DFT results

| Crystal | Space group | Theory | Result |
|---|---|---|---|
| MnCoSm2O6 | P2_1/c | r2SCAN+U | elastic constant (C46) 1.0 GPa |
| LiNiCl4 | P-1 | r2SCAN+U+rVV10 | electrons per atom (filled shells, Ni 3d) 8.2; band centre from the valence band top (filled shells, Ni 3d) -3.40 eV; electrons per atom (filled shells, Cl 3p) 5.5; band centre from the valence band top (filled shells, Cl 3p) -1.86 eV |
| CoHf2Si2 | P4/mbm | r²SCAN | volume 15.4 Å³/atom |
| CaI2·2H2O | C2/m | HSE06 | calculated band gap 5.15 eV |
| Bi2TeSeI2 | Pm | r2SCAN+rVV10 | hole density of states mass 2.9 m_e; effective density of valence states at 300 K 1.2e+20 per cm³; distance to the next valence band 0.26 eV |
| AlAu2MgCa | I-4m2 | r²SCAN | states at Fermi level with spin-orbit coupling 0.48 per eV per atom |
| Bi2Ba4O9 | P-1 | r²SCAN | elastic constant (C45) 0.8 GPa; elastic constant (C46) -1.3 GPa; elastic constant (C56) 2.1 GPa |
| Y5In | Amm2 | r²SCAN | nearest neighbours (Y–Y) 3.39 Å; nearest neighbours (Y–In) 3.41 Å |
| ReLiO4 | P-1 | r²SCAN | electron mass (at 17° from [01−1]) 12 m_e; electron mass (at 5° from [011]) 15 m_e; electron mass (at 13° from the normal to the bc plane) 24 m_e |
| Li2SrSiS4 | I-42m | r²SCAN | electron density of states mass 0.45 m_e; effective density of conduction states at 300 K 7.7e+18 per cm³; distance to the next conduction band 1.41 eV; hole mass 0.90 m_e; hole density of states mass 0.87 m_e; effective density of valence states at 300 K 2e+19 per cm³ |
| Cd2Eu2As3 | C2/m | r2SCAN+rVV10 | states at the Fermi level per eV per atom of its element (Eu 5d) 0.077; states at the Fermi level per eV per atom of its element (Eu 4f) 0.23; states at the Fermi level per eV per atom of its element (Cd 4d) 0.002; states at the Fermi level per eV per atom of its element (As 4s) 0.012; states at the Fermi level per eV per atom of its element (As 4p) 0.068 |
| Ru5VNb4 | P4/mmm | r²SCAN | mean Bader charge (Nb) 1.10 e; mean Bader charge (V) 1.15 e; mean Bader charge (Ru) -1.11 e |
| AlMg4La5 | P4/mmm | r²SCAN | mean Bader charge (La) 0.75 e; mean Bader charge (Mg) -0.58 e; mean Bader charge (Al) -1.43 e |
| ScZr5 | Cmmm | r²SCAN | plasma frequency 4.37 eV; rms Fermi velocity 3.40 ×10⁵ m/s; resistivity times mean free path 9.64 ×10⁻¹⁶ Ω m²; lowest plasma frequency 4.28 eV; highest plasma frequency 4.45 eV; resistivity times mean free path along best axis 9.10 ×10⁻¹⁶ Ω m² |
| Cu2Y5Te | I4/mcm | r²SCAN | elastic constant (C11) 91.8 GPa; elastic constant (C12) 45.1 GPa; elastic constant (C13) 44.1 GPa; elastic constant (C33) 93.7 GPa; elastic constant (C44) 39.1 GPa; elastic constant (C66) 18.1 GPa |
| Au2GeS3 | Cmc21 | r2SCAN+rVV10 | mean electron effective mass 0.44 m_e |
| ZrNp3Rb3S8 | R-3m | r2SCAN+rVV10 | field gradient Vzz (Rb) -6.29 ×10²¹ V/m²; field gradient's asymmetry (Rb) 0.29; quadrupole coupling size (Rb) 20.3 MHz; highest NQR line (Rb) 10.3 MHz; field gradient Vzz (Zr) 0.93 ×10²¹ V/m²; field gradient's asymmetry (Zr) 0.00 |
| KCuOsCl6 | C2 | HSE06 | calculated band gap 0.99 eV |
| Zr2In9 | P-3m1 | r²SCAN | mean interband ε2 from 800 to 2500 nm 43 |
| Pt2ScLa | Amm2 | r²SCAN | colour CIELAB (L*) 73; colour CIELAB (a*) -2; colour CIELAB (b*) 2; colour CIELAB (C*) 3 |
| AcIBr2 | Cmcm | r2SCAN+rVV10 | electrons per atom (filled shells, Ac 6d) 1.7; electrons per atom (filled shells, Ac 5f) 0.4; band centre from the valence band top (filled shells, Ac 5f) -2.04 eV; electrons per atom (filled shells, I 5p) 5.3; band centre from the valence band top (filled shells, I 5p) -1.17 eV; electrons per atom (filled shells, Br 4p) 5.3 |
| Pd3NiK2F12 | P1 | r2SCAN+U | electron density of states mass 4.2 m_e; effective density of conduction states at 300 K 2.1e+20 per cm³; distance to the next conduction band of its spin 0.21 eV; distance to the conduction bottom of the other spin 0.05 eV; hole mass 1.4 m_e; hole density of states mass 3.1 m_e |
| La2SeS2 | P-3m1 | HSE06 | calculated least direct gap 3.13 eV; calculated band gap with spin-orbit coupling 2.96 eV |
| SnAuScCa | F-43m | r²SCAN | nearest neighbours (Ca–Au) 3.11 Å; nearest neighbours (Ca–Sn) 3.11 Å; nearest neighbours (Sc–Au) 3.11 Å |
| CuLaSrSe3 | Pnma | HSE06 | calculated band gap 1.04 eV |
| NaYC2N4 | Pbcn | HSE06 | calculated least direct gap 5.02 eV; calculated band gap with spin-orbit coupling 5.01 eV |
| Pu2Fr2O7 | C2/m | r²SCAN | effective density of valence states at 300 K 8.6e+19 per cm³; distance to the next valence band of its spin 0.51 eV; distance to the valence top of the other spin 0.65 eV |
| ZrSc2Rb2Te6 | C2/m | r2SCAN+rVV10 | electron density of states mass 2.1 m_e; effective density of conduction states at 300 K 7.5e+19 per cm³; distance to the next conduction band 0.12 eV; hole mass 0.36 m_e; hole density of states mass 0.99 m_e; effective density of valence states at 300 K 2.5e+19 per cm³ |
| CsTi3O(PO4)(P2O7)2 | Cm | r²SCAN | volume 14.5 Å³/atom |
| GaIrCoFe | F-43m | r²SCAN | sizes of spin moments (with spin-orbit coupling, Fe) 3.19 μB; sizes of spin moments (with spin-orbit coupling, Co) 1.66 μB; sizes of spin moments (with spin-orbit coupling, Ir) 0.40 μB; net spin moment (with spin-orbit coupling) 4.99 μB per formula unit |
| AcCeBaN3 | P2_1/m | r²SCAN | electron mass (along b) 2.3 m_e; electron mass (at 8° from [101]) 11 m_e; electron mass (at 14° from [10−1]) 27 m_e |
| TiRh2CoO6 | R3 | r2SCAN+U | volume 10.4 Å³/atom |